DFT results

Crystal; Space group; Case; Theory; Remark; Result
clean copper (111) surface; -; "reaction [C2H3O2]* + MoCl5 → Cl* + [C2H3O2]MoCl4* at a full inhibitor layer of acetic acid (bound by AcOH → C2H3O2* + ½ H2; 6.7 per nm²), at a gas pressure of 10 Pa, in a 1.48 nm² simulation cell"; transition-state theory on rev-vdW-DF2//r²SCAN+rVV10; "not checked against measurements; a higher saddle may lie on the way; an unconfirmed saddle; the adsorbed precursor is ionized, so this holds only at about one per cell; the product can fall back, so it assumes a further step that takes 1 s; with estimated vibrations"; "log10 of the net rate per site in s⁻¹, ignoring competing reactions (250 °C) -9.0; log10 of the net rate per site in s⁻¹, ignoring competing reactions (400 °C) -10.0; log10 of the net rate per site in s⁻¹, ignoring competing reactions (550 °C) -10.6"
diamond(111), with one H on each top C atom; -; recoil ejection of CH from the surface, kick along the outward normal to the group CH as a whole, which has 3 C-C bonds to the surface and whose C lies 1.10 Å below the highest atom, 0.88 nm² cell at 0 K; r²SCAN+rVV10 on r²SCAN geometries; the same calculation in r2SCAN missed its lab check on differences between elements' cohesive energies; frozen-atom removal energy (to take neutral CH far away with every atom frozen) 11.97 eV
H-terminated Si(111) (initially one H per surface Si) with 0.9 H atoms per nm² replaced by Br; -; recoil ejection of Br from the surface, single recoil event of 4.775 eV, outermost Br knocked outward at 0° to the surface normal, 1 Br-Si bond to the substrate, 1.15 nm² supercell at 0 K; r²SCAN molecular dynamics; -; "force pulling the Br back (at 16.19 fs) 2.25 eV/Å; force pulling the Br back (at 33.79 fs) 2.15 eV/Å; force pulling the Br back (at 55.79 fs) 1.80 eV/Å; force pulling the Br back (at 82.19 fs) 1.23 eV/Å; force pulling the Br back (at 115.19 fs) 0.35 eV/Å"
tetragonal (P42/nmc) ZrO₂ doped with 12.5 at.% Te (cation basis); -; zero external stress, random alloy modelled by one Zr₂₈Te₄O₆₄ SQS; LDA; "the same calculation in r2SCAN+rVV10 missed its lab check; the tetragonal cell is distorted, and is tetragonal only on average; the cell is held, and may deform if free; the atoms moved further after the cell was relaxed, which leaves some stress"; "mean static permittivity (at fixed strain) 42.0; lowest principal static permittivity (at fixed strain) 29.1; middle principal static permittivity (at fixed strain) 45.3; highest principal static permittivity (at fixed strain) 51.8"
a-InGaZnO (In:Ga:Zn = 2:1:2); -; "In atom (bonded to 5 O; 2.65 Å from the defect) at interstitial H (charge +1; as a hydroxyl; nearest metals In at 2.5 Å, In at 2.7 Å, In at 2.8 Å, Zn at 2.8 Å and In at 2.9 Å)"; LAK on r²SCAN geometries; "such values missed their lab check, which had only other elements; a learned potential made the glass; includes a lasting rearrangement of the glass"; quadrupole coupling C_Q of ¹¹⁵In -235 MHz
splitting of a free IrOF₂ molecule into neutral IrF₂ and O fragments; -; -; ωB97M-V//ωB97X-D3(BJ); "not checked against measurements; unsure, as CCSD(T) disagrees; includes a large, rough spin-orbit shift"; bond dissociation energy at 0 K 3.85 eV
isolated neutral La–Pt atom pair; -; lowest-energy electronic solution found, vs. two non-interacting atoms; scalar-relativistic ωB97M-V; not checked against measurements; "interaction energy (0.9 Å apart) 537.3 eV; interaction energy (1 Å apart) 329.8 eV; interaction energy (1.1 Å apart) 202.7 eV"
scandium trialuminide (Al₃Sc); Pm3̄m; magnesium incorporated on the scandium sublattice; PBEsol; not checked against measurements; "formation energy relative to that of Mg's most stable site (extreme Al-rich limit, where a native defect costs no energy) 0.00 eV; formation energy relative to that of Mg's most stable site (extreme Sc-rich limit, where a native defect costs no energy) 2.53 eV; formation energy relative to that of Mg's most stable site (chemical potentials midway between their two extremes) 0.85 eV"
CCCC_ad → 2 C2_ad on Ir(111); -; -; r²SCAN+rVV10//rev-vdW-DF2; the same calculation in rev-vdW-DF2 missed its lab check; activation barrier from the adsorbed reactant 1.33 eV
gas-phase dissociative electron attachment e⁻ + Ge(OEt)3 → Ge(OEt)2 + OEt⁻; -; -; PBE0-D3(BJ)//ωB97X-D3(BJ); not checked against measurements; thermochemical threshold energy at 0 K -0.05 eV
gas-phase dissociative ionization e⁻ + StBu → tBu⁺ + S + 2 e⁻; -; parent molecule: tert-butanethiyl radical; r²SCAN-D4//ωB97X-D3(BJ); not checked against measurements; thermochemical threshold energy at 0 K 9.59 eV
a-InGaZnO (In:Ga:Zn = 3:1:1); -; "O atom (bonded to 3 In; 2.62 Å from the defect) at interstitial H (charge -1; as H on metal; nearest metals In at 1.9 Å, In at 2.1 Å, In at 2.9 Å, In at 3.2 Å and In at 3.7 Å)"; r2SCAN; "such values missed their lab check; a learned potential made the glass; usually not the lowest form at this charge; includes a lasting rearrangement of the glass; the sign means little, as η is near 1"; "quadrupole coupling C_Q of ¹⁷O -4.22 MHz; field-gradient asymmetry η 0.97"
hydroxylated bixbyite In₂O₃(111) substrate with 3.4 × 10¹⁴ bridging OH groups/cm²; -; "N atom (in C6H6N; bonded to H and C, and to In of the surface) of the adsorbed product of the step OH* + aniline → NHPh* + H2O, at a coverage of 0.56/nm²"; PBEsol ΔSCF on r²SCAN+rVV10 geometries; the product may have lower forms; core-level N 1s binding energy (from the vacuum level of the adsorbate-free surface, calibrated to one measured line) 401.95 eV
bare Mo(110); -; "reaction [C6H17N2Si]* + HfCl4 → Cl* + [C6H17N2Si]HfCl3* at a full inhibitor layer of bis(dimethylamino)dimethylsilane (bound by SiMe2(NMe2)2 → SiC6H17N2* + ½ H2; 2.0 per nm²), 1.54 nm² cell, gas at 10 Pa"; transition-state theory on optB88-vdW//r²SCAN+rVV10; "not checked against measurements; an unconfirmed saddle; with estimated vibrations"; log10 of the rate constant of the reaction from the adsorbed state in s⁻¹ (250 °C) 4.0
the gas-phase dissociative ionization e⁻ + SiH2(NCO) → SiH2⁺ + NCO + 2 e⁻; -; -; ωB97M-V//ωB97X-D3(BJ); not checked against measurements; thermochemical threshold energy at 0 K 12.92 eV
beta-silicon nitride; P6₃/m; germanium incorporated on the silicon sublattice next to the nitrogen vacancy, charge 0, spin 1/2, on the N site with 3 Si at a mean 1.73 Å, about Cs symmetry, nucleus: Si with 3 N at 1.71 to 1.73 Å, 3.25 Å from the atom with the most spin; DD-PBE0 on HSE06 geometries; the isotropic part lacks core polarization; "isotropic ²⁹Si hyperfine coupling a -381 MHz; axial ²⁹Si hyperfine coupling b (A∥ = a + 2b) -28.4 MHz"
tungsten disilicide (WSi₂); I4/mmm; free-standing 0.39 nm thick (001) film, slab of 3 atomic planes cleaved to leave Si 1.29 Å above the underlying W plane on each face, conduction along [010] at 300 K; r2SCAN; "not checked against measurements; a lower magnetic state may have been missed"; "ballistic conductance per width (Fermi level shifted by -0.2 eV) 7.37 G₀/nm; ballistic conductance per width (Fermi level shifted by -0.1 eV) 8.03 G₀/nm; ballistic conductance per width (Fermi level shifted by +0.1 eV) 7.45 G₀/nm; ballistic conductance per width (Fermi level shifted by +0.2 eV) 7.69 G₀/nm"
wurtzite GaN with Sc on 16.7% of the cation sites, with the dopants confined to every second basal plane; -; stress-free, Ga40Sc8N48 cell, uniform polarization reversal through the layered hexagonal structure; PBEsol; "the same calculation in r2SCAN+rVV10 missed its lab check; real films switch at far lower fields"; "intrinsic coercive field from the path's steepest slope (forward) 31.8 MV/cm; intrinsic coercive field from the path's steepest slope (backward) 31.8 MV/cm"
parallel bilayer of boron phosphide on WS2 in AbA Bc stacking; -; registry given bottom first, anions in caps, strained to a shared lattice constant a; rev-vdW-DF2 with spin-orbit coupling; not checked against measurements; computed band gap 0.8 eV
amorphous InGaZnO₄ surface bearing 6.9 OH groups per nm²; -; "reaction O-H* + O-Sn(NMe2)3* → (O)2Sn(NMe2)2* + HNMe2 (later ligand exchange; following O-H* + Sn(NMe2)4 → O-Sn(NMe2)3* + HNMe2; the grafted Sn is bonded to two O of the surface), A = 1.16 nm² per surface cell"; RPBE//r²SCAN+rVV10; "not checked against measurements; one patch of a glass that a learned potential made"; reaction energy (to the separated products, at the best site found) 0.14 eV
anti-aligned HfSe₂ bilayer in the AbC AcB registry; -; stacking sequence read from the bottom up, capital letters denote anions; LDA; not checked against measurements; "valence band maximum relative to the vacuum above -5.451 eV; conduction band minimum relative to the vacuum above -5.278 eV"
V_O + 2 F near the a-Al₂O₃/a-InGaZnO₄ interface; -; in the amorphous Al₂O₃, 0.6 Å away from interface 1; r2SCAN; "one site in one model; a lower structure may be missing; includes a wider rearrangement of the stack; not checked against measurements"; "binding energy (positive if bound) relative to 2 separate atoms of interstitial F 4.2 Å into the amorphous Al2O3 (Fermi level at the VBM of amorphous InGaZnO4) 1.07 eV; binding energy (positive if bound) relative to 2 separate atoms of interstitial F 4.2 Å into the amorphous Al2O3 (Fermi level at mid-gap of amorphous InGaZnO4) 1.07 eV; binding energy (positive if bound) relative to 2 separate atoms of interstitial F 4.2 Å into the amorphous Al2O3 (Fermi level at the CBM of amorphous InGaZnO4) 1.07 eV"
bare W(110) versus amorphous Si₃N₄ with 4.3 NH₂ and 4.3 NH per nm²; -; "initial uptake of MoCl5 after the inhibitor iodoethane (100 Pa; a layer with a one-molecule gap in each cell wherever it stays), gas-phase precursor at a pressure of 10 Pa"; transition-state theory on rev-vdW-DF2//r²SCAN+rVV10 (no better than guessing on published processes); "this method missed its lab check on sticking probabilities; first steps on ideal surfaces, not a film's selectivity; one patch of a glass that a learned potential made; the limits are for a further step that takes 1 s or no time; the slab has a lower form; this approach missed its lab check on selectivity; uptake on Si3N4 may be too high; uptake on W(110) may be too high"; "lower limit of log10 of the uptake rate on W(110) over that on Si3N4 (550 °C) 0.4; upper limit of log10 of the uptake rate on W(110) over that on Si3N4 (550 °C) 1.4"
Ti-doped m-Hf₀.₅Zr₀.₅O₂ (P21/c), 6.25 cat% Ti; -; -2% biaxial strain relative to the polar phase's (111) plane, lowest-energy orientation for this phase, one Hf₁₅Zr₁₅Ti₂O₆₄ SQS cell; PBEsol; "not checked against measurements; the monoclinic phase is strongly distorted"; "mean static permittivity (at fixed strain) 23.2; static permittivity normal to the film (at fixed strain, with its long axis at about 55° to the film's normal, its twofold axis at about 55° to the film's normal and the normal within its acute angle) 21.7; mean optical permittivity 5.23; lowest principal static permittivity (at fixed strain) 16.9; middle principal static permittivity (at fixed strain) 22.7; highest principal static permittivity (at fixed strain) 30.0"